Computed values

- ordered SrHf0.5Ti0.5O3 in No. 225: DFT (PBEsol) a 7.994 Å, density ρ 6.471 g/cm³, mean nearest-neighbor separation 2.133 Å, shortest Sr nearest-neighbour distance 2.827 Å, maximum first-shell bond length around strontium 2.827 Å
- VPt2Pd in No. 11: DFT (PBE) a 4.824 Å, b-axis length 5.481 Å, c-axis lattice parameter 9.157 Å, interaxial angle β in the conventional cell 100.9 deg
- Nb3VCN3 in No. 25, +2% axial strain in the [010] direction: PET-OMAD-S (machine-learned potential) energy relative to the unstrained structure 6.238 meV per atom, σ (uniaxial, tension positive) 9.435 GPa
- ordered Sn0.5Ge0.5S0.5Se0.5 in No. 160: DFT (LDA) formation energy from the elements -0.3 eV atom⁻¹